{"compound": "Pt3TeS3Se2", "space_group": "P3m1, #156", "method": "r²SCAN+D3(BJ)", "lattice constant a [Å]": 3.699, "lattice constant c [Å]": 15.23, "density [g/cm³]": 8.897, "mean distance to the nearest neighbour [Å]": 2.472, "shortest distance from Pt to its first shell of neighbours [Å]": 2.434, "longest distance from Pt to its first shell of neighbours [Å]": 2.602}
{"compound": "Fe7Al", "space_group": "Fm-3m", "method": "PBEsol", "energy of formation [eV/atom]": 0.0}
{"compound": "YCuTe2", "space_group": "C2/m, #12", "method": "SCAN", "mean electron mass [m_e]": 0.52}
{"compound": "In2Ga5P6Sb", "space_group": "R3m", "system": "+2.25% biaxial strain in the (0001) plane, other dimensions held", "method": "HSE06", "mean distance to the nearest neighbour [Å]": 2.423, "shortest distance from Sb to its first shell of neighbours [Å]": 2.580, "longest distance from Sb to its first shell of neighbours [Å]": 2.831}